DFT results

Compound  Space group  Method  Density of states at the Fermi energy [per eV per atom]
ScPd5Sn  P4/mmm  r2SCAN  0.21
AgGa  Pnma  r2SCAN  0.23
Al2Ga2Co3  R-3m  r2SCAN  0.46
NbYGe  P4/nmm  r2SCAN  0.32
Ir8La4P7  P2_1/m  r2SCAN  0.35
Mn4Zr4Si7  I4/mmm  r2SCAN  0.50
Sn4Rh6B  P6_3/mmc  r2SCAN  0.22
Pd12CuAu3  P4/mmm  r2SCAN  1.07
Ni2RhPt3  Cmmm  r2SCAN  1.04
Cu2NbHfSi4  P4mm  r2SCAN  0.17
BiCuTi  Pmma  r2SCAN+rVV10  0.53
Fe2Al  C2/m  r2SCAN  0.48